[DFT (r2SCAN)] N dangling bond backed by two Si, with the N replaced by Se, near the interface of Si3N4 on polar Al0.25Ga0.75N, Al0.25Ga0.75N(0001) metal face/a-Si3N4 interface 1, 3.3 Å into the Si3N4 (remark: one site in one model; one charge is only metastable; the glass itself may hold the carrier; the carrier is trapped on other atoms nearby; the same calculation in HSE06 missed its lab check): transition level above valence band of Al0.25Ga0.75N (+1/0) = 0.53 eV